Computed values

Be1 Ca2 N2 [C2/m] by r2SCAN → crystallographic density D_x 2.69 g/cc, E_compound − E_competing phases 45 meV/atom, cohesive energy of the solid 4.62 eV atom⁻¹
As6 Cr6 He1 Ti6 [Amm2], spin polarisation off by r2SCAN → crystallographic density D_x 6.75 g/cc, cohesive energy of the solid 3.84 eV atom⁻¹, DOS at the Fermi level 0.494 per eV per atom
Mg4 Se1 Te3 [Pmn2_1] by r2SCAN+rVV10 → crystallographic density D_x 3.69 g/cc, E_compound − E_competing phases 11 meV/atom, cohesive energy of the solid 3.31 eV atom⁻¹
defect chalcopyrite ZnGa2S4 [I-4] by r2SCAN → crystallographic density D_x 3.77 g/cc, E_compound − E_competing phases -30 meV/atom, cohesive energy of the solid 3.58 eV atom⁻¹ [observed: density 3.8 g/cm³ (thiogallate)]
Cl2 Ge1 S1 [Pnna] by r2SCAN → crystallographic density D_x 2.38 g/cc, E_compound − E_competing phases 7 meV/atom, cohesive energy of the solid 3.16 eV atom⁻¹
cubic perovskite CaZrO3 by r2SCAN → crystallographic density D_x 4.28 g/cc, cohesive energy of the solid 6.66 eV atom⁻¹ [observed: CaZrO3 (perovskite type, Pnma): density 4.621 g/cm³ (X-ray cell volume)]
Hg7 Ru1 Te16 Tl16 [P1] by r2SCAN+rVV10 → crystallographic density D_x 8.53 g/cc, E_compound − E_competing phases 93 meV/atom, cohesive energy of the solid 2.44 eV atom⁻¹
As2 Hf3 [Pnma] by r2SCAN → crystallographic density D_x 11.75 g/cc, E_compound − E_competing phases -13 meV/atom, cohesive energy of the solid 5.99 eV atom⁻¹, DOS at the Fermi level 0.40 per eV per atom
F56 I8 Sn1 Xe7 [C2/m] by r2SCAN+rVV10 → crystallographic density D_x 4.46 g/cc, E_compound − E_competing phases 75 meV/atom, cohesive energy of the solid 2.34 eV atom⁻¹
Hf1 N2 Sc1 [R-3m] by r2SCAN → crystallographic density D_x 9.10 g/cc, cohesive energy of the solid 7.10 eV atom⁻¹, DOS at the Fermi level 0.22 per eV per atom
Al27 Er9 N1 Ni18 [P-6m2], spin polarisation off by r2SCAN → crystallographic density D_x 6.58 g/cc, DOS at the Fermi level 0.37 per eV per atom
As1 Ca2 Rh2 [Fdd2] by r2SCAN → crystallographic density D_x 5.77 g/cc, E_compound − E_competing phases 42 meV/atom, cohesive energy of the solid 4.41 eV atom⁻¹, DOS at the Fermi level 0.32 per eV per atom
O5 Si1 Sn3 [P2_1] by r2SCAN → crystallographic density D_x 5.40 g/cc, E_compound − E_competing phases 91 meV/atom, cohesive energy of the solid 5.03 eV atom⁻¹
In5 Se7 Tl1 [P2_1/m] by r2SCAN+rVV10 → crystallographic density D_x 6.54 g/cc, E_compound − E_competing phases -11 meV/atom, cohesive energy of the solid 3.33 eV atom⁻¹
Cl1 Hf4 N20 Y16 [P1], spin polarisation off by r2SCAN → crystallographic density D_x 7.07 g/cc, cohesive energy of the solid 6.46 eV atom⁻¹, DOS at the Fermi level 0.142 per eV per atom
H1 Pt1 Rh3 [Pm-3m] by r2SCAN → crystallographic density D_x 14.18 g/cc, E_compound − E_competing phases 53 meV/atom, cohesive energy of the solid 4.82 eV atom⁻¹, DOS at the Fermi level 1.35 per eV per atom